Simulation summary

| compound | space group | system | functional | remark | result |
|---|---|---|---|---|---|
| gaseous SbCl2(NEt2) | - | name: dichloro(diethylamido)antimony | binary-encounter-Bethe (BEB) theory on Hartree-Fock orbitals with an ωB97M-V threshold | this method missed its lab check | peak total electron-impact ionization cross section 22.7 Å² |
| amorphous In-Ga-Zn oxide (In:Ga:Zn = 1:2:1) | - | Zn atom (bonded to 5 O; 3.04 Å from the defect) at an O vacancy holding one H (charge +1; as H on metal; the missing O was bonded to 1 In, 1 Ga and 1 Zn; nearest metals Ga at 1.8 Å, Zn at 2.3 Å, In at 2.6 Å, Ga at 3.2 Å and Zn at 3.3 Å) | r2SCAN meta-GGA | not checked against measurements; a learned potential made the glass; without the cell's charged background, about 0.2 eV higher per unit of positive charge; with the core hole its sign may differ | initial-state Zn 1s binding-energy shift (relative to its element's mean in the defect-free film) 0.40 eV; initial-state Zn 1s binding-energy shift (relative to the same atom without the defect) -0.32 eV |
| amorphous InGaZnO_x (In/Ga/Zn molar ratio 1/3/2) | - | O atom (bonded to 1 Ga and 2 Zn; 3.56 Å from the defect) at interstitial H (charge -1; as a hydroxyl; nearest metals Zn at 2.4 Å, Zn at 2.4 Å, Zn at 2.4 Å, Ga at 2.6 Å and In at 2.7 Å) | r2SCAN meta-GGA | not checked against measurements; a learned potential made the glass; metals trap two of the electrons, and in HSE06 such forms are almost never as stable as charge +1; includes a lasting rearrangement of the glass; without the cell's charged background, about 0.2 eV higher per unit of positive charge; with the core hole its sign may differ | initial-state O 1s binding-energy shift (relative to its element's mean in the defect-free film) -0.44 eV; initial-state O 1s binding-energy shift (relative to the same atom without the defect) -0.16 eV |
| OH-terminated α-cristobalite SiO2(101) with 4.9 OH nm⁻² as single silanols | - | reaction O-SiH3* + Me2NNH2 → O-SiH2(NHNMe2)* + H2 (co-reactant's ligand exchange; following O-H* + SiH3(NiPr2) → O-SiH3* + HNiPr2; the grafted Si is bonded to one O of the surface), A_cell = 1.63 nm² | HSE06-D3(BJ)//r²SCAN+rVV10 | r2SCAN+rVV10 missed its lab check on barriers | activation barrier (from the adsorbed state) 1.49 eV; transition-state energy (relative to the separated reactants) 0.55 eV; reverse barrier (from the adsorbed products) 1.47 eV |
| aluminium nitride | P63mc | (10-10) cleavage through a layer of substitutional Sb on N sites, hexagonal wurtzite, antimony sheet concentration 1.62 atoms per nm² or 1 for every 4 primitive 2D cells, uncharged cell, split between atomic planes spaced 1.79 Å, each surface exposing both Al and N | r2SCAN meta-GGA | - | traction (at a rigid opening of 0.25 Å) 33.8 GPa; traction (at a rigid opening of 0.45 Å) 39.2 GPa; traction (at a rigid opening of 0.65 Å) 36.9 GPa; traction (at a rigid opening of 0.9 Å) 29.9 GPa; traction (at a rigid opening of 1.4 Å) 15.8 GPa; traction (at a rigid opening of 2.2 Å) 4.74 GPa |
| the intermediate in the aqueous cleavage of the Ti-N bond of TiF3-NH2 (a cluster model of the oxidised surface of a nitride of Ti) by HO2⁻ (keeping its O-O bond) | - | 3 further explicit waters, etchant at 1 mol/L, a path on which the metal first binds the new group; at this point: with the bond whole and a new group other than water on the metal | ωB97M-V/SMD//B3LYP-D4 | - | Ti-N Wiberg bond order (bond to the leaving group) 0.34; intrinsic atomic orbital charge on the central Ti 1.44 e; intrinsic atomic orbital charge on the leaving N -0.79 e |
| Pd2Al3 | P-3m1 | unsupported (11-20) film with a thickness of 0.42 nm, made, number of atomic layers N = 2 | RPBE on rescaled r²SCAN geometries | not checked against measurements | excess energy over the bulk crystal (0 K) 0.565 eV/atom; excess energy per nominal surface area (0 K) 1.17 J/m² |
| rhodium interstitial in amorphous La2Si2O7 | - | +1 charge state, average over supercells | DD-PBE0 on r²SCAN geometries | not checked against measurements; a learned potential made the glass | barrier to migrate 10 Å from its lowest site 2.32 eV |
| CH4 on GaN(0001) with F:top-Ga = 3:4 | - | adsorbed as the whole molecule, 0.95 per square nanometre | r²SCAN+rVV10 in VASP | not checked against measurements; the slab has an unscreened polarization field; a bond of the surface opens | adsorption energy (negative if bound) -0.29 eV |
| β-gallia | - | Mg-Zn pair (Mg_Ga–Zn_Ga), ground-state structure at each charge state q | r2SCAN meta-GGA | the supercell may bias an open shell's anisotropy; not checked against measurements | lowest principal value of the elastic dipole (positive if it expands the crystal) (charge -1, Fermi level at the valence band top) 4.4 eV; middle principal value of the elastic dipole (positive if it expands the crystal) (charge -1, Fermi level at the valence band top) 7.0 eV; highest principal value of the elastic dipole (positive if it expands the crystal) (charge -1, Fermi level at the valence band top) 8.4 eV |
| SiH3N(CH3)2* dissociation to SiH2N(CH3)2* and H* on the Ni/Si-terminated NiSi(111) surface at a preadsorbed Ni coverage of 7.8 nm⁻² | - | slab cell with a surface area of 1.16 nm² | harmonic transition-state theory on optB88-vdW//rev-vdW-DF2 | the same calculation in rev-vdW-DF2 missed its lab check on clean surfaces' barriers; an adsorbed state may be short-lived; it may split as it lands; may be too fast, as any rise to the separated fragments isn't counted | log10 of the forward rate constant in s⁻¹ (200 °C) 13.0; log10 of the forward rate constant in s⁻¹ (300 °C) 13.0; log10 of the forward rate constant in s⁻¹ (400 °C) 13.1 |
| ordered AlSb0.125As0.875 | F-43m | Mn replacing Al, ordered alloy, 16e site, 3 As + 1 Sb neighbours at a mean 2.49 Å | HSE06 hybrid DFT | this method missed its lab check on levels | zero phonon line (electron capture at charge 0) 1.05 eV; relaxation energy (electron capture at charge 0) 0.14 eV; mean phonon energy (electron capture at charge 0) 37 meV; lower bound on the Huang Rhys factor (electron capture at charge 0) 3.8; classical barrier to nonradiative capture (electron capture at charge 0) 1.49 eV; emission peak if radiative (electron capture at charge 0) 0.91 eV |
| Si(100)-(2×1):Cl with one Cl per dimer atom | - | etch step (*Si)2(*SiCl)CCl → the surface without it + CCl2(g) (CCl2 leaving, with its neighbour's Cl; C in place of the reacting Si atom), A_cell = 1.18 nm² | RPBE//r²SCAN+rVV10 | r2SCAN+rVV10 missed its lab check on desorption; for the first to leave a perfect terrace; other bonds change too | reaction energy (to the separated products) 5.84 eV |
| perovskite CaTiO3 with 6 Nd for Ca and 6 Al for Ti in 8 formula units | - | one quasi-random cell, stress-free, space group Pm, pseudocubic axes a ≤ b ≤ c | DFT-LDA | not checked against measurements; includes local shifts around the defects | mean polar displacement of Ti along a 0.000 Å; mean polar displacement of Ti along b 0.047 Å; mean polar displacement of Ti along c 0.054 Å; ionic polarization from formal charges 0.7 μC/cm² |
| cubic diamond (carbon) | - | C-vacancy-assisted migration of C-site Se, path: the lowest for long-range travel, charge 0 | r2SCAN meta-GGA | depends on the cell's size | migration barrier 8.78 eV |
| pristine Mo(110) slab | - | band of the antisymmetric Mo-C stretch of CH2 bonded to three Mo (one mode per cell) at the reacting site after the step Me* → CH2* + H* (earlier: Me is adsorbed alone), 1.1 nm² per periodic cell | r²SCAN+rVV10 | not checked against measurements; the product may have lower forms | infrared intensity (per cell, field normal to the surface) 0.1 km/mol |
| outward diffusion of H at the ferromagnetic Ni(111) surface | - | 7 H per cell (14.7 nm⁻²), the most weakly bound one diffusing out from its most stable site within 2.15 Å depth to the most stable surface site while the others stay on the surface, no tunneling | r²SCAN+rVV10 + harmonic transition-state theory on rescaled rev-vdW-DF2 geometries and vibrations | not checked against measurements; the saddle leads to a state with another adatom moved | log10 of the rate constant in s⁻¹ (200 °C) 10.5; log10 of the rate constant in s⁻¹ (300 °C) 11.0; log10 of the rate constant in s⁻¹ (400 °C) 11.3 |
| baddeleyite-type hafnium dioxide | - | Al-In pair (Al_Hf–In_Hf), charge -1, spin 1/2, about C1 symmetry, nucleus: Hf with 7 O at 2.03 to 2.29 Å, 2.13 Å from the atom with the most spin | HSE06 hybrid DFT | this charge is never the stable one; the isotropic part lacks core polarization | principal ¹⁷⁷Hf hyperfine value (smallest in size) -22.7 MHz; principal ¹⁷⁷Hf hyperfine value (middle in size) -24.5 MHz; principal ¹⁷⁷Hf hyperfine value (largest in size) -25.2 MHz |
| O vacancy in the interface region of GeO2 on Ge(001), model 2 | - | 1.5 Å into the Ge from interface 1, total charge +1, reaction: Ge-H-Ge → Ge-Ge + H on a nearby anion | r2SCAN meta-GGA | one path at one site in one model; the products have a lower arrangement; only H's modes are counted; not checked against measurements | zero-point correction to the forward barrier (with hydrogen) -0.067 eV; zero-point correction to the forward barrier (with deuterium) -0.048 eV; zero-point correction to the reverse barrier (with hydrogen) -0.185 eV; zero-point correction to the reverse barrier (with deuterium) -0.131 eV; zero-point correction to the reaction energy (with hydrogen) 0.118 eV; zero-point correction to the reaction energy (with deuterium) 0.083 eV |
| hydroxylated hexagonal La2O3(0001), with 10.0 OH per nm² | - | band of the O-H stretch of OH bonded to three La (2 modes per cell) at the reacting site before the step O-H* + SiMe3(NMe2) → O-SiMe3* + HNMe2, 1.2 nm² cell | GGA-PBEsol | not checked against measurements; one of several forms of this termination; rough, from few k-points | infrared intensity (per cell, summed over both in-plane directions) 0.8 km/mol |
| monoclinic ZrO2 | P21/c | Y on Zr's site, charge +1, spin 1, about C1 symmetry, nucleus: O with 2 Zr at 2.12 to 2.14 Å, 1 O at 2.26 Å and 1 Y at 2.26 Å, 2.65 Å from the atom with the most spin | PBEsol on HSE06 geometries | a lower, rearranged state exists | isotropic ¹⁷O hyperfine coupling a -21.5 MHz; axial ¹⁷O hyperfine coupling b (A∥ = a + 2b) -31.2 MHz; quadrupole coupling eQVzz/h of ¹⁷O -7.23 MHz; net spin on the atom (in its Voronoi cell) 0.415 electrons |
| iridium interstitial in amorphous Al2O3 | - | 0 charge state, average over supercells | r2SCAN meta-GGA | a learned potential made the glass | strain energy of the glass (at the transition state of migration) 4.13 eV |
| dangling bond on a C atom bonded to three C, near the interface of SiO2 on diamond(111) | - | 0.9 Å into the diamond from interface 1 | HSE06 hybrid DFT | one site in one model | net spin moment (charge state +1) 0.00 μB; length of the C atom's shortest bond, to C (charge state +1) 1.458 Å; intrinsic atomic orbital (IAO) charge of the C atom (charge state +1) 0.27 e |
| layered hexagonal (held flat) Zn0.67Mg0.33O with uncompensated vacancies on 4.17% of the O sites | - | σ = 0, single SQS configuration, Zn32Mg16O46 | DFT-LDA | the same calculation in HSE06 missed its lab check | calculated band gap (counting any defect levels) 1.3 eV |